First-principles data

We ran r2SCAN ΔSCF on an In atom (with a share of the trapped electrons; neighbours O at 2.10, 2.12 and 2.19 Å; nearest metal Zn at 2.53 Å; 1.8 Å from the defect) at an O vacancy (charge 0; the missing O was bonded to 2 In and 1 Zn; nearest metals In at 1.8 Å, Zn at 2.1 Å, In at 2.5 Å, Ga at 3.1 Å and Ga at 3.6 Å) in amorphous InGaZnO$_{4}$ with a low mass density of 5.24 g cm⁻³ (remark: not checked against measurements; a learned potential made the glass) and found that its In 3d chemical shift in binding energy, referenced to the average of all In sites in the defect-free film is 0.09 eV. We ran HSE06 ΔSCF on r2SCAN geometries on an In atom (with a share of the trapped electrons; neighbours O at 2.15, 2.23, 2.24, 2.36 and 2.36 Å; nearest metal In at 2.85 Å; 3.03 Å from the defect) at interstitial H (charge -1; as a hydroxyl; nearest metals In at 2.2 Å, In at 2.4 Å, In at 2.5 Å, In at 3.0 Å and In at 3.4 Å) in amorphous In$_{2}$O$_{3}$ (remark: not checked against measurements; a learned potential made the glass; it may ionize in a larger cell; metals trap two of the electrons, and in HSE06 such forms are almost never as stable as charge +1; without the cell's charged background, about 0.2 eV higher per unit of positive charge) and found that its In 3d chemical shift in binding energy, referenced to the average of all In sites in the defect-free film is -0.17 eV.